DFT results

Q: What does PET-MAD-S 1.6 (machine-learned potential) give for Au3SnSb2 (space group I4/mmm)?
A: The atomic volume is 23.4 Å3/atom.